- AlInB2As4 in I-42m: WC hole mass (harmonic mean over directions) 0.145 m_e
- Sr3Ga2As4 in C2/c: DFT-PBEsol hole mass (harmonic mean over directions) 0.200 m_e
- cinnabar-type mercury(II) selenide, shear strain of +3.6% between the [11-20] and [1-100] directions: rev-vdW-DF2 hole mass (harmonic mean over directions) 0.772 m_e, median energy of the optical transitions 2.923 eV, energy relative to the unstrained cell 1.608 meV/atom, shear stress 0.539 GPa; vs measured: unstrained HgSe (zinc blende, F-43m): hole mass = 0.78 m_e (single value)
- Tl3WO3F3 in R3: DFT-PBEsol (remark: doubtful) hole mass (harmonic mean over directions) 3.345 m_e
- SnMg3Si2O8 in C2/m, -1% biaxial strain parallel to (100): DFT-PBEsol hole mass (harmonic mean over directions) 2.345 m_e, energy relative to the unstrained cell 1.502 meV/atom, mean in-plane stress, positive in tension -1.853 GPa
- Mg4N2Se in Cmcm: DFT-PBEsol hole mass (harmonic mean over directions) 0.519 m_e
- Al6ScBAs8 in P3m1: DFT (r2SCAN) hole mass (harmonic mean over directions) 0.263 m_e
- SNF3 in Pnma, under an applied pressure of 4 GPa: DFT (r2SCAN) hole mass (harmonic mean over directions) 2.309 m_e